Calculated properties

We ran PBE+D3 on an atomically thin sheet of SnGeBi$_{4}$Te$_{8}$ (space group Cm) (2 layers thick) (remark: doubtful) and found that its work function φ is 5.11 eV.
When a (001)-oriented surface of NbSeBr (space group F$\bar{4}$3m) (10.3 Å thick film) is calculated with LAK, the conduction band minimum below the vacuum level is 4.25 eV.
When an atomically thin sheet of MoWSe$_{2}$Te$_{2}$ (space group Cm) (1L) is calculated with LDA (remark: doubtful: it includes the strain energy of another functional's geometry), the ΔH$_{f}$ is -0.37 eV/atom.
We ran HSE06 on a (010)-oriented surface of TiO$_{2}$ (space group Pnma) (3.7 Å thick film) and found that its calculated lowest direct band-gap energy E$_{dir}$ is 5.192 eV. Experimentally, bulk TiO2 (anatase, I41/amd) has a smallest direct gap of 3.5 eV.
When a (110)-oriented surface of sphalerite (ZnS) (9.5 Å thick film) is calculated with PBE+D3(BJ), the calculated lowest direct band-gap energy E$_{dir}$ is 2.418 eV. As measured, bulk ZnS (zinc blende, F-43m) has a band gap of 3.68 eV (direct, bulk).
When a (10$\bar{1}$0)-oriented surface of wurtzite SiC (H-capped slab of thickness 10.7 Å) is calculated with PBEsol, the VBM depth below vacuum is 4.95 eV.
We ran HSE06@PBE on an atomically thin sheet of MoW$_{2}$S$_{4}$Se$_{2}$ (space group Cm) (2 layers thick) (remark: doubtful) and found that its VBM depth below vacuum is 5.44 eV.
When an As-for-Ge substitution in Si$_{2}$CGe (space group P$\bar{4}$m2) (sublattice concentration 1/8) is calculated with PBE (remark: doubtful: it includes the strain energy of another functional's geometry), the substitution energy E$_{sub}$ is 0.10 eV.
We ran PBEsol on a slab cut parallel to the (001) plane of MnMgGe (thickness of about 13 Å, with substitution of the outermost Mg by Cd) and found that its maximum atom-resolved spin moment is 2.090 μB.
When Al$_{2}$V$_{3}$MnB$_{4}$ (space group Cm) is calculated with MACE-MPA-0 (machine-learned potential), the isotropic shear modulus μ (Hill approximation) is 145.2 GPa, the polycrystalline Young's modulus (Hill) is 361.4 GPa, the highest Γ-point phonon frequency of the simulation cell is 805.4 cm⁻¹, the energy of mixing ΔE$_{mix}$ (reference states: Mn$_{2}$AlB$_{2}$ and V$_{2}$AlB$_{2}$, both in space group Cmmm) is 15.04 meV atom⁻¹, the Poisson's ratio ν$_{H}$ in the Hill approximation is 0.244 and the longitudinal sound velocity v$_{l}$ (polycrystalline) is 9.182 km/s.
We ran LDA on AgP$_{2}$SbSe$_{6}$ (space group C2) (remark: doubtful) and found that its m$_{e}$* is 0.22 m_e.
We ran PBE on P substituting for O in MnO2 (space group P42nm) (1 in 24) and found that its length of lattice vector a is 4.545 Å, its c-axis length is 2.908 Å, its ⟨d$_{NN}$⟩ (dopant site, 3-fold coordination) is 1.640 Å and its relative change in volume per atom is 6.649 %.
When 3R-MoS$_{2}$ (biaxially strained by -1% in the (0001) plane) is calculated with GFN1-xTB (tight binding), the calculated maximum gap around the Fermi energy is 1.419 eV and the calculated HOMO-LUMO gap is 1.419 eV.
We ran PBE on a (11$\bar{2}$0)-oriented surface of InBAs$_{2}$ (space group P3m1) (3.8 Å thick film) (remark: doubtful: it includes the strain energy of another functional's geometry) and found that its surface energy γ is 0.05 J/m2.
When a (10$\bar{1}$0)-oriented surface of wurtzite GaAs (space group P6$_{3}$mc) (6.9 Å thick film) is calculated with PET-OMAD-S (machine-learned potential), the surface energy γ is 0.56 J/m2. In the lab, GaAs (F-43m) shows a surface energy of 0.87 J/m² ((110) face, fracture energy, fracture experiments).
When a (110)-oriented surface of Cu (7.6 Å thick film) is calculated with PBE, the work function φ is 4.45 eV. In the lab, it shows a work function of 4.5 eV (single crystal, (110) face, angle-resolved photoemission).
When a neutral As-site vacancy (site 1 of 5) in Ga$_{6}$As$_{5}$Sb (space group P1) (24-atom supercell, elemental reference states) is calculated with r²SCAN, the formation energy E$_{f}$ is 3.13 eV.
We ran PW91 on a S-for-P substitution in ZnGeP$_{2}$ (space group P$\bar{4}$m2) (sublattice concentration 1/16) and found that its calculated HOMO-LUMO gap is 0.000 eV.
When an atomically thin sheet of Sn$_{2}$S$_{3}$Se (space group Pmc2$_{1}$) (1L) is calculated with PBE+D3(BJ), the energy of cleavage is 0.32 J/m2.
When a Ga-for-Si substitution in Si$_{4}$Ge$_{3}$C (space group P$\bar{4}$3m) (sublattice concentration 1/16) is calculated with PET-OMAD-S (machine-learned potential), the substitution energy E$_{sub}$ is 0.10 eV.
We ran PBE on an Al-for-Ga substitution (6-fold site) in Ga$_{2}$In$_{2}$GeO$_{8}$ (space group P1) (sublattice concentration 1/4) and found that its calculated maximum gap around the Fermi energy is 1.548 eV and its calculated HOMO-LUMO gap is 1.548 eV.
We ran r²SCAN on a neutral native Al interstitial in Al$_{2}$SrSi$_{2}$ (space group P$\bar{3}$m1) (30-atom supercell) and found that its largest displacement of a host atom is 0.141 Å.
When a neutral N-on-C antisite in Hf$_{2}$CN (space group R$\bar{3}$m) (28-atom supercell, elemental reference states) is calculated with MACE-MPA-0 (machine-learned potential), the formation energy E$_{f}$ is -1.70 eV.
We ran PBEsol on a Ru-for-Co substitution (site 2 of 3) in Cu$_{2}$Co$_{3}$ (space group P$\bar{3}$m1) (Ru doping level: 5.56%) and found that its length of lattice vector a is 2.482 Å, its c-axis length is 20.31 Å, its ⟨d$_{NN}$⟩ (dopant site, 12-fold coordination) is 2.479 Å and its relative change in volume per atom is 0.992 %.
We ran PBE on Cd$_{2}$ZnMg$_{3}$S$_{3}$Se$_{3}$ (space group P31m) and found that its m$_{e}$* is 0.15 m_e.
We ran PBEsol on a neutral O-site vacancy (site 2 of 4) in TiZr$_{2}$HfO$_{8}$ (space group Cmm2) (24-atom supercell) and found that its mean radial shift ⟨Δr⟩ of the defect's first neighbours (negative if inward) is 0.118 Å and its largest displacement of a host atom is 0.160 Å.
When NiCoV$_{2}$SiGe (space group I2$_{1}$2$_{1}$2$_{1}$) is calculated with SevenNet-l3i5 (machine-learned potential), the compression modulus is 215 GPa.
When a (11$\bar{2}$0)-oriented surface of AlInAsSb (space group R3m) (6.5 Å thick film) is calculated with PBEsol, the conduction band minimum below the vacuum level is 4.77 eV.
We ran PET-OMat-S (machine-learned potential) on MoWGe$_{2}$Si$_{2}$ (space group C2/m) (remark: without LO-TO splitting) and found that its highest optical phonon frequency at Γ is 372 cm⁻¹.
We ran rev-vdW-DF2 on C substituting for N (site 2 of 2) in BN (space group P-6m2) (12.5% C) and found that its total spin moment per cell is 0.998 μB and its maximum atom-resolved spin moment is 0.273 μB.
We ran SCAN on a Zn-for-Ge substitution (next to 2 Ir and 2 Pd) in IrPd$_{3}$La$_{2}$Ge$_{4}$ (space group P4mm) (Zn doping level: 12.5%) and found that its near-Fermi-level density of states (DOS, window half-width ≈ 0.4 eV) is 0.591 states/eV per atom.
When the (110) surface of rock-salt TiN (space group Fm-3m) (4.5 Å film) is calculated with PBEsol (remark: doubtful: it includes the strain energy of another functional's geometry), the surface energy γ is 3.13 J/m2.